LDA gives ZrSn2GeSi2N8 [Pm] (-3% uniaxial strain along [001]) (remark: doubtful) a hole effective mass (harmonic mean over directions) of 1.885 m₀.

r2SCAN gives Pb₂HfTiO₆ [I4mm] (+2% biaxial strain in the (100) plane) a hole effective mass (harmonic mean over directions) of 0.554 m₀ and an average in-plane normal stress (+ tensile, − compressive) of 4.389 GPa.

PBEsol gives Cs₂ZrBr₃I₃ [R3m] (+3% biaxial strain in the (0001) plane, other dimensions held) a hole effective mass (harmonic mean over directions) of 0.804 m₀, an energy relative to the unstrained structure of 4.631 meV per atom and an average in-plane normal stress (+ tensile, − compressive) of 0.564 GPa.

PBEsol gives TiGeO4 [R-3m] (on the lattice of SnGeO4) (remark: doubtful) a hole effective mass (harmonic mean over directions) of 2.041 m₀.